DFT results

In<sub>2</sub>Pd<sub>3</sub>Zr (P-3m1) was studied in r²SCAN, where its modulus of elasticity in shear equals 34.4 GPa, its Young's modulus (Y) equals 95.5 GPa, its Poisson ratio equals 0.39, its crystallographic density D<sub>x</sub> equals 10 g/cc, its bulk modulus (K) equals 143 GPa and its universal anisotropy equals 2.4.
Within r²SCAN, Ti4Ir5Ga (P4/mmm) (remark: metallic, and in good metals electrons carry most of the heat) is found to have a Pugh ratio (K/G) of 2.51, a speed of sound (longitudinal) of 5.20 km/s, a shear-wave speed c<sub>s</sub> of 2.65 km/s, an average speed of sound of 2.97 km/s, a characteristic Debye temperature Θ of 362 K and a minimum lattice thermal conductivity of 0.98 W/mK.
Within HSE, ZrNiSrS<sub>3</sub> (Cmcm) is found to have a theoretical E<sub>gap</sub> of 0.3 eV.
Within r²SCAN, La2ScPd4Ga3 (P-4m2) is found to have an average volume of lanthanum atoms by Bader partitioning of 22.6 Å^3, an average volume of scandium atoms by Bader partitioning of 12.1 Å^3, an average volume of palladium atoms by Bader partitioning of 23.1 Å^3 and an average volume of gallium atoms by Bader partitioning of 17.5 Å^3.
Within r²SCAN, Hf3ZrSi4 (Pm) is found to have an ω<sub>p</sub> of 2.86 eV, a root-mean-square Fermi velocity of 5.23 ×10⁵ m/s, a λ × ρ<sub>0</sub> of 32.6 ×10⁻¹⁶ Ω m², a min. plasma freq. of 2.78 eV, a maximum plasma frequency of 2.94 eV and a ρλ product along the best axis of 30.0 ×10⁻¹⁶ Ω m².
CuBaBr<sub>5</sub> (C2/c) was studied in r²SCAN+rVV10, where its ΔH<sub>f</sub> equals -1.2 eV per atom.
Experimentally, NiSeO4 (NiSO4 type, Cmcm) has a density of 4.808 g/cm³ (298 K, X-ray density, X-ray powder diffraction). NiSeO<sub>4</sub> (Pmn2<sub>1</sub>) was studied in r²SCAN+U, where its modulus of elasticity in shear equals 50.3 GPa, its Young's modulus (Y) equals 127 GPa, its Poisson ratio equals 0.26, its crystallographic density D<sub>x</sub> equals 4.89 g/cc, its bulk modulus (K) equals 87.9 GPa and its universal anisotropy equals 0.03.
Within r²SCAN+rVV10, C<sub>13</sub>H<sub>11</sub>CuN<sub>3</sub>O<sub>5</sub>S (P1) is found to have a magnetic moment per atom of 0.0 μ_B/atom.